First-principles data

compound & space group & case & functional & remark & result & measured \\
\hline
AlNaSe$_2$ & I4/mcm & - & derived from diffusion Monte Carlo on cohesion (with LDA's fixed nodes) and from the RPA on formation and cohesion (on r2SCAN's orbitals) & - & shortfall of the RPA's cohesive energy 0.20 eV per atom & - \\
In$_8$AgMg$_2$ & P4/mmm & (113) face & r2SCAN & - & work function 4.0 eV & - \\
tetragonal BaO$_2$ & I4/mmm & - & r2SCANh & - & formation energy -2.1 eV/atom & formation enthalpy -634.3 kJ/mol, or -2.191 eV/atom (single crystal, 298 K) \\
GaLaTe$_2$ & P2$_1$/m & - & r2SCAN+rVV10 & - & bulk modulus 51 GPa & - \\
GaCo$_2$Sm$_2$ & Immm & - & PBEsol & 4f moments left out & net magnetic moment 0.0 μB/atom & - \\
Al$_2$Zr$_3$N & P4$_1$32 & - & r2SCAN & - & volume 17 Å³/atom & - \\
Sn$_3$Co & I4$_1$/acd & - & r2SCAN & - & net magnetic moment 0.0 μB/atom & - \\
half-Heusler PtMgSb & F$\bar{4}$3m & - & r2SCAN & - & formation energy -0.8 eV/atom & - \\
SrLiP & P6$_3$/mmc & - & r2SCAN+rVV10 & - & net magnetic moment 0.0 μB/atom & - \\
HfZr3C2 & P-3m1 & - & r2SCAN & - & density 7.69 g/cm³; energy above competing phases 53 meV/atom; cohesive energy 7.14 eV/atom; states at Fermi level 0.55 per eV per atom & - \\
inverse spinel MgGa2O4 & Imma & - & r2SCAN+U & - & bulk modulus 197 GPa & MgGa2O4 (spinel, Fd-3m): bulk modulus 192 GPa (single crystal, 298 K, calculated from measured stiffnesses) \\
Mn6Fe7 & C2/m & (001) surface & r2SCAN & - & surface energy 2.1 J/m2 & - \\